{"compound": "tetragonal GaBiO2S", "space_group": "P4mm", "method": "LDA", "hole mass (harmonic mean over directions) [m_e]": 0.741, "shear modulus (Hill average) [GPa]": 45.52, "Young's modulus (Hill average) [GPa]": 120.3, "elastic constant C11 [GPa]": 192.3, "elastic constant C12 [GPa]": 127.4}
{"compound": "monoclinic Lu3LaN2Se2F2", "space_group": "Cm", "method": "PBEsol", "hole mass (harmonic mean over directions) [m_e]": 0.689, "shear modulus (Hill average) [GPa]": 36.16, "Young's modulus (Hill average) [GPa]": 92.85, "highest zone-centre vibration of the computed cell [cm⁻¹]": 590.3, "energy of mixing from La2NSeF and Lu2NSeF in the C2/m structure [meV/atom]": 44.46, "Poisson's ratio (Hill average)": 0.284}
{"compound": "CaPb4Se2S3", "space_group": "C2/m", "method": "PBEsol", "remark": "doubtful: two programs disagree under PBEsol", "hole mass (harmonic mean over directions) [m_e]": 0.315}
{"compound": "ScInW2O8", "space_group": "P-3m1", "method": "PBEsol", "remark": "doubtful", "hole mass (harmonic mean over directions) [m_e]": 1.668}
{"compound": "tetragonal AlNbO4 (aluminium niobate)", "space_group": "I4_1md", "method": "PBEsol", "hole mass (harmonic mean over directions) [m_e]": 1.772, "shear modulus (Hill average) [GPa]": 110.7, "Young's modulus (Hill average) [GPa]": 284.6, "energy relative to the C2/m structure [meV/atom]": 59.73, "Poisson's ratio (Hill average)": 0.285}
{"compound": "SrGeBr6", "space_group": "Fm-3m", "method": "HISS", "remark": "doubtful", "hole mass (harmonic mean over directions) [m_e]": 1.555}
{"compound": "Ge3S5Se", "space_group": "Cm", "method": "r2SCAN+rVV10", "remark": "doubtful", "hole mass (harmonic mean over directions) [m_e]": 0.489}
{"compound": "orthorhombic ScSeCl", "space_group": "Pmmn", "method": "rVV10", "remark": "doubtful", "hole mass (harmonic mean over directions) [m_e]": 0.543}